Computed values

- La3TlZn2 (P-3m1): PET-OMat-S (machine-learned potential) elastic Debye temperature 166.7 K
- InAl2NP2 (Imm2): PET-OMat-S (machine-learned potential) elastic Debye temperature 460.0 K
- wurtzite GaP (P63mc): PBEsol elastic Debye temperature 431.9 K; vs expt.: GaP (F-43m): Debye temperature 446 K (300 K)
- Pb3Si5 (Cm): LDA elastic Debye temperature 282.4 K
- TaTiCN (Pmn21): PBEsol elastic Debye temperature 597.9 K
- Al4GaP4As (Imm2): PET-OMat-S (machine-learned potential) elastic Debye temperature 472.1 K
- ScIn3GaN5 (R3m): PBEsol elastic Debye temperature 405.4 K
- HgBe2SSe2 (P3m1): PBEsol elastic Debye temperature 291.4 K
- SrSiTeO6 (P-6c2): PBEsol elastic Debye temperature 482.4 K
- SrCdOSe (P6_3mc): PBEsol elastic Debye temperature 246.2 K
- RbCsSc2Te4 (P-6m2): LDA elastic Debye temperature 208.6 K
- Ba4Ir2Pt2C3N (Fmmm): PBEsol elastic Debye temperature 256.3 K
- ZrNbTi2Si4 (Pm): PBEsol elastic Debye temperature 585.2 K
- CaLa2AuAl3Ge2 (Amm2): PBEsol elastic Debye temperature 301.7 K
- In2Al2PSb3 (Pmm2): PET-OMat-S (machine-learned potential) elastic Debye temperature 245.7 K
- SrAc2S2H4 (I4/mmm): PBEsol+D3(BJ)+SOC elastic Debye temperature 334.1 K